r2SCAN+rVV10 run on a-SiO2 with a surface OH coverage of 4.1 per nm², reaction O-[C3H9Si]* + MoO2Br2 → O-MoOBr2(O[C3H9Si])* at a full inhibitor layer of (dimethylamino)trimethylsilane (bound by SiMe3(NMe2) + H* → SiC3H9* + C2H7N; 2.8 per nm²), simulation cell cross-section 1.45 nm² (remark: one patch of a glass that a learned potential made; the slab has a lower form) finished: shorter of the two Si-O distances involved in the reaction at the transition state = 1.97 Å, longer of the two Si-O distances involved in the reaction at the transition state = 2.08 Å, Mo–O distance of the forming or breaking bond in the activated complex = 2.25 Å